1. polar orthorhombic (Pca21) Hf<sub>0.5</sub>Zr<sub>0.5</sub>O<sub>2</sub> with Sr on 3.12% of the cation sites and compensating vacancies on 1.56% of the O sites, film orientation (001), biaxial strain -2%, one Zr<sub>16</sub>Hf<sub>15</sub>SrO<sub>63</sub> SQS, switching path: uniform, via Pbcm, oxygen through the cation planes: LDA (remark: the same calculation in r2SCAN+rVV10 missed its lab check; real films switch at far lower fields) intrinsic coercive field from the maximum slope of the switching path, forward 19.4 MV/cm, intrinsic coercive field from max. dE/dP along the path, backward switching 21.9 MV/cm
2. amorphous In-Zn oxide (In:Zn = 1:2), In atom (bonded to 5 O; 2.64 Å from the defect) at interstitial H (charge +1; as a hydroxyl; nearest metals Zn at 2.4 Å, Zn at 2.4 Å, Zn at 2.5 Å, Zn at 2.6 Å and In at 2.6 Å): r²SCAN (remark: not checked against measurements; a learned potential made the glass; without the cell's charged background, about 0.2 eV higher per unit of positive charge; with the core hole its sign may differ) initial-state In 1s core-level binding energy shift relative to the In average in the defect-free film 0.24 eV, In 1s binding energy shift in the initial-state approximation, relative to the same atom without the defect 0.17 eV
3. amorphous Ga-Zn oxide (Ga:Zn = 1:1), O atom (neighbours Ga at 1.83 Å (which has 4 O), Zn at 1.97 Å (4 O), Zn at 2.07 Å (4 O), Zn at 2.31 Å (4 O)), defect-free, quenched sample 3, 1 eV broadening, energy scale calibrated to ZnO's measured peak: r2SCAN with a full core hole (remark: such values missed their lab check; a learned potential made the glass) rising-edge energy at 0.25 Mb in the O K-edge absorption spectrum 532.25 eV, intensity-weighted mean energy of the O K-edge absorption (528–548 eV) 538.40 eV, position of the 1st of 3 absorption peaks at the O K edge 533.9 eV, O K-edge XAS peak position (peak 2 of 3) 537.6 eV, O K-edge absorption peak energy (3rd of 3 peaks) 543.5 eV
4. single Sn adatom on the Pt(111) surface: r2SCAN+rVV10 (remark: this method missed its lab check on barriers; the program warned about an electronic state) minimum activation energy for surface diffusion by hopping 0.190 eV
5. hydroxylated α-cristobalite SiO<sub>2</sub>(101) (single silanols, 4.9 OH/nm²), band of the scissor of NH2 bonded to Hf (one mode per cell) at the reacting site after the step O-HfBr3* + NH3 → O-HfBr2(NH2)* + HBr (earlier: HfBr4 binds at O-H and loses Br as HBr), 1.6 nm² supercell: r2SCAN+rVV10 (remark: not checked against measurements; the product may have lower forms) IR intensity per cell from the dynamic dipole normal to the surface 7.0 km/mol
6. adsorbed H<sub>2</sub>O on Rh(111) with preadsorbed F at 11.9 atoms/nm², 1.01 nm² surface supercell: rev-vdW-DF2 q<sub>ads</sub> (Bader) 0.24 e, adsorption-induced work function change -0.35 eV, highest harmonic wavenumber of the adsorbate 3191 cm-1
7. Sc–N bond cleavage in Sc(OH)<sub>2</sub>(H<sub>2</sub>O)-NHSc(OH)<sub>2</sub>(H<sub>2</sub>O) (a cluster model of ScN) by H<sub>3</sub>PO<sub>4</sub> in aqueous solution, 3 additional explicit water molecules, 1 M etchant, pathway in which the metal first binds the incoming group: ωB97M-V/C-PCM//B3LYP-D4 (remark: this method missed its lab check; the metal has fewer neighbors than in many solids, so may react far more easily than its film; the metal may hold too few waters; ωB97M-V's barriers on metals are below measured ones; forms with a further bridge, which can be much lower, were left out) overall free-energy barrier ΔG‡ (25 °C, largest climb from the reactants or any earlier minimum, even an off-pathway one) 65.1 kJ mol⁻¹, log10 k (Eyring, per bond, k in s⁻¹, 25 °C, 1 M etchant) 1.4
8. cubic lanthanum oxide, point defect B<sub>O</sub>, each chemical potential set to the energy per atom of the pure element: rev-vdW-DF2 with HSE06 band edges (remark: not checked against measurements) formation energy with the Fermi level at midgap 4.45 eV, stable charge state q at midgap E<sub>F</sub> 4 e
9. amorphous In-Ga-Zn oxide (In:Ga:Zn = 2:1:2), random O atom, defect-free: LAK with a full core hole on r2SCAN geometries (remark: such values missed their lab check; a learned potential made the glass) centroid of the O K-edge X-ray absorption spectrum from 528 to 548 eV, broadened by 1 eV, aligned to the experimental peak of ZnO and averaged over the 3 O sites coordinated by 2 In and 2 Ga 538.45 eV, mean O K-edge centroid energy for O bonded to 2 In, 1 Ga and 1 Zn (5 sites, 528–548 eV window, 1 eV broadening, calibrated against the experimental ZnO peak) 538.48 eV, centroid of the O K-edge X-ray absorption spectrum from 528 to 548 eV, broadened by 1 eV, aligned to the experimental peak of ZnO and averaged over the 8 O sites coordinated by 2 In and 2 Zn 538.34 eV, centroid of the O K-edge X-ray absorption spectrum from 528 to 548 eV, broadened by 1 eV, aligned to the experimental peak of ZnO and averaged over the 7 O sites coordinated by 3 In and 1 Zn 538.24 eV, mean O K-edge centroid energy for O bonded to 1 In, 1 Ga and 1 Zn (6 sites, 528–548 eV window, 1 eV broadening, calibrated against the experimental ZnO peak) 538.42 eV, mean O K-edge centroid energy for O bonded to 1 In, 1 Ga and 2 Zn (3 sites, 528–548 eV window, 1 eV broadening, calibrated against the experimental ZnO peak) 538.57 eV
10. OH-terminated m-ZrO<sub>2</sub>(-111) (4.5 bridging OH nm⁻²), N atom (bonded to H, C and Si, and to Zr of the surface) of intact adsorbed SiH2(NHtBu)2, adsorbate coverage of 0.75 per nm²: HSE06 ΔSCF on r2SCAN+rVV10 geometries (remark: its lab check passed, but had no case like this; a bond of the surface opens) N 1s BE (vs. E<sub>vac</sub> of the adsorbate-free surface, one-point calibration to experiment) 403.06 eV
11. the reactant complex of the gas-phase oxidative addition MoCp(CO)(NO) + HBr → MoHCpBr(CO)(NO), singlet: PBE0-D3(BJ)//ωB97X-D3(BJ) (ωB97X-V for some structures) (remark: not checked against measurements) enthalpy minus the summed enthalpies of the isolated reactants, all at 298 K -83.5 kJ mol⁻¹
12. TeO<sub>2</sub> in non-crystalline form, reaction Te-O + NH3 → Te-NH2 + H-O of one molecule with one Te-O bond, min. found across such bonds: r2SCAN+rVV10 (remark: this method missed its lab check on reaction energies; a learned potential made the glass) energy of reaction from the separated gas molecule and glass, negative when energetically favored -0.10 eV
13. H interstitial in amorphous In-Ga-Zn-O (In:Ga:Zn = 10:1:1), E<sub>F</sub> at the CBM, referenced to ½H<sub>2</sub>: r²SCAN (remark: a learned potential made the glass; not checked against measurements) intersite standard deviation of the energy of formation at charge -1 (hydride centres only at charge -1) 0.38 eV
14. Cu substituting for Si at the coincidence interface of B20 CoSi(001) with Ta-terminated WC-type TaN(0001), substituting for Si 1.5 Å from the interface plane, one solute atom per 1.54 nm², matched at 8:21 surface cells, rotated by 0°, TaN strained by -0.5% and -1.5%: r²SCAN (remark: not checked against measurements; an idealized interface, with no sites tried inside the TaN; r2SCAN probably overstates its magnetism; the host has moments that may be an artifact; the interface was relaxed in a higher electronic state) segregation energy relative to a substitutional site in bulk CoSi (negative = favorable segregation) -0.48 eV
15. the gas-phase dissociative electron attachment e⁻ + Zr(tBu)(OMe)3 → Zr(tBu)(OMe)2 + OCH3⁻: ωB97M-V//ωB97X-D3(BJ) (remark: not checked against measurements) minimum energy thermochemically required for the reaction at 0 K 3.58 eV
16. aqueous conversion of [Co(C10H13N2O8)(H2O)]⁻ (octahedral, quartet, ligand bound by 2 amine N and 3 carboxyl O, protonated at carboxyl O) to [Co(C10H13N2O8)]⁻ (octahedral, quartet, ligand bound by 2 amine N and 4 carboxyl O, protonated at carboxyl O), balanced by liquid water; ligand, in any protonation state: ethylenediaminetetraacetate: ωB97M-V/SMD//B3LYP-D4 with 12 explicit outer waters and a learned potential's vibrations (remark: not checked against measurements; unsure by about 10 kJ/mol) standard Gibbs energy change at 25 °C 1.0 kJ mol⁻¹
17. HZO [Pc], Sr<sub>Hf</sub>–C<sub>O</sub> pair, polar orthorhombic phase, Hf and Zr in alternate (001) planes, charge +1, spin 1/2, on the O site with 2 Hf and 2 Zr at a mean 2.19 Å, about C1 symmetry, nucleus: O with 1 C at 1.38 Å, 2 Hf at 2.14 to 2.56 Å and 1 Zr at 2.31 Å, 1.38 Å from the atom with the most spin: HSE06 (remark: this charge is never the stable one) a<sub>iso</sub>(¹⁷O) -8.89 MHz, ¹⁷O anisotropic HFCC A<sub>aniso</sub> (A∥ = A<sub>iso</sub> + 2A_aniso) -15.4 MHz, ¹⁷O quadrupole coupling constant -6.76 MHz, η<sub>EFG</sub> 0.49, Voronoi spin population of the atom 0.090 electrons, net s-electron spin within the atom's projector augmented-wave sphere 0.001 electrons
18. Dy2O3 [Ia-3], Fe on Dy's site, on the 8a site with 6 O neighbours at a mean 2.28 Å, with the pure elements as reservoirs: rev-vdW-DF2 with HSE06 band edges (remark: the guest's 4f shell is frozen; not checked against measurements) formation energy with the Fermi level at midgap 6.65 eV, stable charge state q at midgap E<sub>F</sub> 0.00 e
19. aqueous-phase reaction of [Cd(CH<sub>2</sub>N<sub>5</sub>)(H<sub>2</sub>O)<sub>5</sub>]⁺ with CH<sub>2</sub>N<sub>5</sub>⁻ giving [Cd(CH<sub>2</sub>N<sub>5</sub>)<sub>2</sub>(H<sub>2</sub>O)<sub>4</sub>] + H<sub>2</sub>O, ligand, in any protonation state: 5-aminotetrazolate: r2SCAN-D4/SMD//B3LYP-D4 with no outer waters (remark: the same calculation in ωB97M-V/SMD missed its lab check; the method's mean absolute error on like measurements is 10.1 log units) log10 of the association constant at 25 °C 5.2
20. gas-phase dissociative ionization e⁻ + LaCl2(OtBu) → LaCl2⁺ + OtBu + 2 e⁻: r2SCAN-D4//ωB97X-D3(BJ) (remark: not checked against measurements) minimum energy thermochemically required for the reaction at 0 K 10.79 eV
21. structurally amorphous Ta<sub>45</sub>Ti<sub>30</sub>N<sub>25</sub>, quenched from the melt: GGA-PBEsol (remark: a learned potential made the glass) typical spacing between each nitrogen atom and the closest other nitrogen atom 2.86 Å, typical distance from N to its nearest Ti neighbor 2.03 Å, typical distance from N to its nearest Ta neighbor 2.08 Å, typical spacing between each titanium atom and the closest other titanium atom 2.77 Å, typical distance from Ti to its nearest Ta neighbor 2.77 Å, typical spacing between each tantalum atom and the closest other tantalum atom 2.77 Å
22. (La, W)-codoped t-HfO<sub>2</sub> (P42/nmc) with dopants on 6.25% and 3.12% of cation sites, respectively, fully relaxed, single Hf<sub>29</sub>La<sub>2</sub>WO<sub>64</sub> SQS: GGA-PBEsol (remark: the same calculation in r2SCAN+rVV10 missed its lab check; the tetragonal cell is distorted, and is tetragonal only on average) direction-averaged clamped-strain static permittivity 45.0, lowest principal static dielectric constant at constant strain 23.8, middle eigenvalue of the static dielectric tensor at fixed strain 45.2, highest principal static relative permittivity at constant strain 66.0
23. Al<sub>7</sub>BN<sub>8</sub> [Cm], point defect Mn<sub>B</sub>, chemically ordered alloy: r2SCAN with HSE06 band edges (remark: this method missed its lab check) highest stable charge state 2 e, lowest value of q among the stable charge states -1 e
24. a-InGaZnO<sub>4</sub> model prepared by cooling at 270 K/ps, O atom (bonded to 1 In and 3 Ga; 2.51 Å from the defect) at an O vacancy with one H 2.7 Å away (charge -1; as H on metal; the missing O was bonded to 1 In, 1 Ga and 1 Zn; the metals nearest to the vacant site are In at 1.3 Å, Ga at 1.6 Å, Zn at 2.7 Å, In at 3.1 Å and Ga at 3.4 Å): r²SCAN (remark: such values missed their lab check; a learned potential made the glass; metals trap two of the electrons, and in HSE06 such forms are almost never as stable as charge +1) electric quadrupole coupling constant C_Q of the O-17 nucleus -2.41 MHz, quadrupolar asymmetry 0.89